First-principles data

Task: estimate the ωB97M-V/SMD//B3LYP-D4 with no outer waters result for the formation of [Cu(NO3)(H2O)3] from [Cu(H2O)4]⁺ and NO3⁻ in aqueous solution with loss of H2O (ligand, in any protonation state: nitrate) (remark: this method missed its lab check; the method's mean absolute error on like measurements is 8.1 log units).
Answer: base-10 logarithm of the binding constant K at 25 °C 0.7 and standard reaction free energy ΔG° at 25 °C -4.1 kJ/mol

Task: estimate the ωB97M-V/SMD//B3LYP-D4 with 12 explicit outer waters result for the aqueous equilibrium [SnF2(H2O)4]²⁺ + F⁻ ⇌ [SnF3(H2O)3]⁺ + H2O (remark: this method missed its lab check; the method's mean absolute error on like measurements is 1.8 log units).
Answer: base-10 logarithm of the binding constant K at 25 °C 4.6 and standard reaction free energy ΔG° at 25 °C -26.4 kJ/mol

Task: estimate the DLPNO-CCSD(T)/CBS//B3LYP-D4 plus ωB97M-V/SMD solvation with no outer waters result for [Au(H2O)4]³⁺(aq) + C2H3N3(aq) ⇌ [Au(C2H3N3)(H2O)3]³⁺(aq) + H2O (ligand, in any protonation state: 1,2,4-triazole) (remark: the same calculation in ωB97M-V/SMD missed its lab check; the method's mean absolute error on like measurements is 9.5 log units).
Answer: base-10 logarithm of the binding constant K at 25 °C 17.1

Task: estimate the LC-ωPBE-D3(BJ)/SMD//B3LYP-D4 with no outer waters result for the reaction of [Ni(H2O)6]²⁺ with C5H10NO2S⁻ in water to give [Ni(C5H10NO2S)(H2O)3]⁺ and 3 H2O (ligand, in any protonation state: L-methioninate) (remark: the same calculation in ωB97M-V/SMD missed its lab check; the method's mean absolute error on like measurements is 8.8 log units).
Answer: base-10 logarithm of the binding constant K at 25 °C 21.9

Q: What does ωB97M-V/SMD//B3LYP-D4 with 12 explicit outer waters plus a DLPNO-CCSD(T) correction found without them give for the aqueous equilibrium [Zn(H2O)6]²⁺ + C4H2O4²⁻ ⇌ [Zn(C4H2O4)(H2O)5] + H2O (ligand, in any protonation state: maleate) (remark: the same calculation in ωB97M-V/SMD missed its lab check; the method's mean absolute error on like measurements is 2.3 log units)?
A: The base-10 logarithm of the binding constant K at 25 °C is 5.8.

Q: What does ωB97M-V/C-PCM//B3LYP-D4 with no outer waters give for the aqueous equilibrium [Cu(H2O)6]²⁺ + C5H5N ⇌ [Cu(C5H5N)(H2O)4]²⁺ + 2 H2O (ligand, in any protonation state: pyridine) (remark: the same calculation in ωB97M-V/SMD missed its lab check)?
A: The base-10 logarithm of the binding constant K at 25 °C is 3.9.

Q: What does ωB97M-V/SMD//B3LYP-D4 with no outer waters give for the conversion of aqueous [Co(H2O)6]²⁺ to [Co(C2H2N3)(H2O)5]⁺ by uptake of C2H2N3⁻ and loss of H2O (ligand, in any protonation state: 1,2,3-triazole) (remark: this method missed its lab check; the method's mean absolute error on like measurements is 8.1 log units)?
A: The base-10 logarithm of the binding constant K at 25 °C is 8.9 and the standard reaction free energy ΔG° at 25 °C is -50.6 kJ/mol.

Q: What does r²SCAN-D4/SMD//B3LYP-D4 with no outer waters give for Br⁻ binding to [In(H2O)6]³⁺ in water to give [InBr(H2O)5]²⁺ and H2O (remark: the same calculation in ωB97M-V/SMD missed its lab check; the method's mean absolute error on like measurements is 8.8 log units)?
A: The base-10 logarithm of the binding constant K at 25 °C is 12.1.

Q: What does ωB97M-V/C-PCM//B3LYP-D4 with no outer waters give for the aqueous complexation of [In(H2O)6]³⁺ with the dianion C7H3NO4²⁻ yielding [In(C7H3NO4)(H2O)4]⁺ plus 2 H2O (ligand, in any protonation state: dipicolinate) (remark: the same calculation in ωB97M-V/SMD missed its lab check)?
A: The base-10 logarithm of the binding constant K at 25 °C is 44.0.

Task: estimate the LC-ωPBE-D3(BJ)/SMD//B3LYP-D4 with no outer waters result for the aqueous equilibrium [Cu(NH2OH)(H2O)3]⁺ + NH2OH ⇌ [Cu(NH2OH)2(H2O)]⁺ + 2 H2O (ligand, in any protonation state: hydroxylamine) (remark: the same calculation in ωB97M-V/SMD missed its lab check; the method's mean absolute error on like measurements is 8.8 log units).
Answer: base-10 logarithm of the binding constant K at 25 °C 6.1

Q: What does ωB97M-V/SMD//B3LYP-D4 with 12 explicit outer waters give for the aqueous equilibrium [Ir(NH3)4(H2O)2]³⁺ + NH3 ⇌ [Ir(NH3)5(H2O)]³⁺ + H2O (remark: this method missed its lab check; the method's mean absolute error on like measurements is 1.8 log units)?
A: The base-10 logarithm of the binding constant K at 25 °C is 10.8 and the standard reaction free energy ΔG° at 25 °C is -61.6 kJ/mol.

Task: estimate the r²SCAN-D4/SMD//B3LYP-D4 with 12 explicit outer waters result for the ligand substitution [Bi(H2O)8]³⁺ + C3H3N2⁻ → [Bi(C3H4N2)(OH)(H2O)4]²⁺ + 3 H2O in water (ligand, in any protonation state: pyrazole) (remark: the same calculation in ωB97M-V/SMD missed its lab check; the method's mean absolute error on like measurements is 1.9 log units).
Answer: base-10 logarithm of the binding constant K at 25 °C 11.3

Q: What does DLPNO-CCSD(T)/CBS//B3LYP-D4 plus ωB97M-V/SMD solvation with no outer waters give for the displacement of one H2O from [Zn(H2O)6]²⁺(aq) by S2O3²⁻(aq) to form [Zn(S2O3)(H2O)5](aq) (ligand, in any protonation state: thiosulfate) (remark: the same calculation in ωB97M-V/SMD missed its lab check; the method's mean absolute error on like measurements is 9.5 log units)?
A: The base-10 logarithm of the binding constant K at 25 °C is 11.1.

Q: What does r²SCAN-D4/SMD//B3LYP-D4 with no outer waters give for the reaction of [Ca(H2O)9]²⁺ with NO3⁻ in water to give [Ca(NO3)(H2O)6]⁺ and 3 H2O (ligand, in any protonation state: nitrate) (remark: the same calculation in ωB97M-V/SMD missed its lab check; the method's mean absolute error on like measurements is 8.8 log units)?
A: The base-10 logarithm of the binding constant K at 25 °C is 5.8.

Q: What does r²SCAN-D4/SMD//B3LYP-D4 with no outer waters give for the aqueous equilibrium [Cr(H2O)6]³⁺ + C6H5N3 ⇌ [Cr(C6H5N3)(H2O)5]³⁺ + H2O (ligand, in any protonation state: benzotriazole) (remark: the same calculation in ωB97M-V/SMD missed its lab check; the method's mean absolute error on like measurements is 8.8 log units)?
A: The base-10 logarithm of the binding constant K at 25 °C is 1.6.

Task: estimate the r²SCAN-D4/SMD//B3LYP-D4 with 12 explicit outer waters result for the aqueous equilibrium [Cu(C3H4N2)(H2O)4]²⁺ + C3H4N2 ⇌ [Cu(C3H4N2)2(H2O)3]²⁺ + H2O (ligand, in any protonation state: imidazole) (remark: the same calculation in ωB97M-V/SMD missed its lab check; the method's mean absolute error on like measurements is 1.9 log units).
Answer: base-10 logarithm of the binding constant K at 25 °C 4.8

Task: estimate the ωB97M-V/SMD//B3LYP-D4 with 12 explicit outer waters result for the formation of the neutral aqueous complex [InCl3(H2O)3] from [InCl2(H2O)4]⁺ and Cl⁻ with release of H2O (remark: this method missed its lab check; the method's mean absolute error on like measurements is 1.8 log units).
Answer: base-10 logarithm of the binding constant K at 25 °C -4.1 and standard reaction free energy ΔG° at 25 °C 23.6 kJ/mol

Task: estimate the ωB97M-V/C-PCM//B3LYP-D4 with no outer waters result for the anation of [In(H2O)6]³⁺ by HS⁻ in aqueous medium to yield [In(HS)(H2O)5]²⁺ and H2O (ligand, in any protonation state: sulfide) (remark: the same calculation in ωB97M-V/SMD missed its lab check).
Answer: base-10 logarithm of the binding constant K at 25 °C 25.6

Task: estimate the DLPNO-CCSD(T)/CBS//B3LYP-D4 plus ωB97M-V/SMD solvation with no outer waters result for [In(H2O)6]³⁺(aq) + C3H4N2(aq) ⇌ [In(C3H4N2)(H2O)5]³⁺(aq) + H2O (ligand, in any protonation state: pyrazole) (remark: the same calculation in ωB97M-V/SMD missed its lab check; the method's mean absolute error on like measurements is 9.5 log units; a structure keeps a stray imaginary mode).
Answer: base-10 logarithm of the binding constant K at 25 °C 3.1

Q: What does ωB97M-V/SMD//B3LYP-D4 with 12 explicit outer waters give for the formation of the neutral aqueous complex [MoF3(H2O)3] from [MoF2(H2O)4]⁺ and F⁻ with release of H2O (remark: this method missed its lab check; the method's mean absolute error on like measurements is 1.8 log units)?
A: The base-10 logarithm of the binding constant K at 25 °C is 3.5 and the standard reaction free energy ΔG° at 25 °C is -19.8 kJ/mol.

Q: What does DLPNO-CCSD(T)/CBS//B3LYP-D4 plus ωB97M-V/SMD solvation with no outer waters give for the aqueous complexation reaction [Co(H2O)6]³⁺ + HPO4²⁻ = [Co(HPO4)(H2O)5]⁺ + H2O (ligand, in any protonation state: phosphate) (remark: the same calculation in ωB97M-V/SMD missed its lab check; the method's mean absolute error on like measurements is 9.5 log units)?
A: The base-10 logarithm of the binding constant K at 25 °C is 28.8.

Task: estimate the r²SCAN-D4/SMD//B3LYP-D4 with 12 explicit outer waters result for the conversion of [Cd(H2O)7]²⁺ to dissolved [Cd(C4H4O6)(H2O)5] in water with uptake of one C4H4O6²⁻ and loss of 2 H2O (ligand, in any protonation state: L-tartrate) (remark: the same calculation in ωB97M-V/SMD missed its lab check; the method's mean absolute error on like measurements is 1.9 log units).
Answer: base-10 logarithm of the binding constant K at 25 °C 4.8

Q: What does PBE0-D3(BJ)/SMD//B3LYP-D4 with no outer waters give for the aqueous equilibrium [MnCl3(H2O)2]⁻ + Cl⁻ ⇌ [MnCl4]²⁻ + 2 H2O (remark: the same calculation in ωB97M-V/SMD missed its lab check; the method's mean absolute error on like measurements is 8.8 log units)?
A: The base-10 logarithm of the binding constant K at 25 °C is 6.7.

Task: estimate the r²SCAN-D4/SMD//B3LYP-D4 with 12 explicit outer waters result for the conversion of [Ca(H2O)8]²⁺ to dissolved [Ca(C2H6O7P2)(H2O)5] in water with uptake of one C2H6O7P2²⁻ and loss of 3 H2O (ligand, in any protonation state: 1-hydroxyethane-1,1-diphosphonate) (remark: the same calculation in ωB97M-V/SMD missed its lab check; the method's mean absolute error on like measurements is 1.9 log units).
Answer: base-10 logarithm of the binding constant K at 25 °C 6.3